According to PBEsol on HSE06 geometries, an O vacancy with added F (charge +1; 4.0 Å into the amorphous InGaZnO4 from the interface; nearest its centre are F at 0.0 Å, Ga at 1.8 Å and Zn at 2.4 Å) in a stack of amorphous SiO2 on amorphous InGaZnO4 (model 2) (remark: atoms' shifts narrowly missed their lab check; one small model of the interface; includes a wider rearrangement of the stack; atoms move off their sites) has an initial-state Ga 2p binding-energy shift caused by the defect (one atom 1.8 Å from the defect's centre) of 0.33 eV, an initial-state Zn 2p binding-energy shift caused by the defect (one atom 2.4 Å from the defect's centre) of -0.22 eV, an initial-state Ga 2p binding-energy shift caused by the defect (one atom 2.4 Å from the defect's centre) of 0.12 eV, an initial-state O 1s binding-energy shift caused by the defect (one atom 2.6 Å from the defect's centre, the lower in value of 2 sorts there) of 0.02 eV, an initial-state O 1s binding-energy shift caused by the defect (one atom 2.6 Å from the defect's centre, the higher in value of 2 sorts there) of 0.94 eV and an initial-state O 1s binding-energy shift caused by the defect (one atom 2.7 Å from the defect's centre, the lower in value of 2 sorts there) of -0.32 eV.
At the PBEsol on HSE06 geometries level, N on O's site with added H (charge 0; 1.0 Å into the amorphous InGa3Zn2O8 from the interface; nearest its centre are H at 0.5 Å, N at 0.5 Å and Ga at 2.1 Å) in a stack of all-amorphous Al2O3-on-InGa3Zn2O8 stack (remark: atoms' shifts narrowly missed their lab check; one small model of the interface) shows an initial-state Ga 2p binding-energy shift caused by the defect (one atom 2.1 Å from the defect's centre) of -0.07 eV, an initial-state Zn 2p binding-energy shift caused by the defect (one atom 2.1 Å from the defect's centre) of 0.03 eV, an initial-state Al 2p binding-energy shift caused by the defect (one atom 2.1 Å from the defect's centre) of -0.01 eV, an initial-state O 1s binding-energy shift caused by the defect (one atom 2.5 Å from the defect's centre) of 0.07 eV, an initial-state O 1s binding-energy shift caused by the defect (mean over 2 atoms 2.8 Å from the defect's centre) of -0.07 eV and an initial-state O 1s binding-energy shift caused by the defect (one atom 3.0 Å from the defect's centre) of 0.00 eV.
According to PBEsol on HSE06 geometries, an N vacancy (charge +1; 4.2 Å into the GaN from the interface at the Ga face (0001) of GaN; nearest its centre are Ga at 2.0 Å, Ga at 2.0 Å and Ga at 2.0 Å) in a stack of Al0.25Ga0.75N grown pseudomorphically on GaN(0001) (remark: atoms' shifts narrowly missed their lab check; one small model of the interface; the alloy is an ordered stand-in) has an initial-state Ga 2p binding-energy shift caused by the defect (mean over 3 atoms 2.0 Å from the defect's centre, the lower in value of 2 sorts there) of 0.90 eV, an initial-state Ga 2p binding-energy shift caused by the defect (one atom 2.0 Å from the defect's centre, the higher in value of 2 sorts there) of 0.97 eV, an initial-state N 1s binding-energy shift caused by the defect (mean over 9 atoms 3.2 Å from the defect's centre, the lower in value of 2 sorts there) of 0.48 eV, an initial-state N 1s binding-energy shift caused by the defect (mean over 3 atoms 3.2 Å from the defect's centre, the higher in value of 2 sorts there) of 0.53 eV and an initial-state Ga 2p binding-energy shift caused by the defect (one atom 3.2 Å from the defect's centre) of 0.31 eV.